DFT results

Within HSE06, ScB₄N₅ (space group Imm2, orthorhombic) is found to have a calculated bandgap energy of 1.17 eV.
Within PBEsol, AuNiP (space group P4/nmm) is found to have a volume of 14.0 Å³ per atom.